Computed values

- α-cristobalite SiO2(101) with 4.9 single silanols per nm², band of the rock of CH3 bonded to Si (mixed with the antisymmetric Si-C stretch of CH3 bonded to Si; the 2nd highest in wavenumber of 3 such; 2 modes per cell) at the reacting site before the step O-SiMe3* + Al2Me6 → O-Al2Me5* + SiMe4 (earlier: SiMe3(NMe2) binds at O-H and loses NMe2 as HNMe2), 1.6 nm² cell: PBEsol (remark: not checked against measurements; rough, from few k-points) infrared intensity per cell, sum of the two in-plane polarizations 75 km/mol
- wurtzite AlN in P63mc, S on N's site next to Zr on Al's site, charge +1, spin 1/2, about Cs symmetry, nucleus: S with 3 Al at 2.20 Å and 1 Zr at 2.44 Å, part of the defect, 2.44 Å from the atom with the most spin: HSE06 (remark: the isotropic part lacks core polarization) sulfur-33 hyperfine interaction principal value closest to zero -8.92 MHz, principal component of A(³³S) with the second-largest magnitude -10.5 MHz, ³³S principal hyperfine coupling constant of largest magnitude -12.2 MHz
- wurtzite ZnO in P63mc, Ag on Zn's site next to a vacancy of O, net spin 1 μB at charge +2 and 0 μB at charge +1: HSE06 (remark: one vibration describes it poorly; such values missed their lab check) ħΩ (charge +2, +2/+1 configuration coordinate) 11 meV, HR factor, q = +1, starting at the q = +2 geometry 64, ħΩ (charge +1, +2/+1 configuration coordinate) 13 meV, emission FWHM at 0 K for electron capture in charge state +2 0.33 eV
- (0001) surface of β-Si₃N₄ bearing 6.0 NH₂ and 6.0 NH per square nanometer, band of the Si-N stretch of NH2 bonded to Si (mixed with the motion of the slab's own bonds; 7 modes per cell) at the reacting site before the step N-H* + MoCl5 → N-MoCl4* + HCl, 1.5 nm² cell: r2SCAN+rVV10 (remark: not checked against measurements) infrared intensity I_⊥ (per cell, field perpendicular to the surface plane) 150 km/mol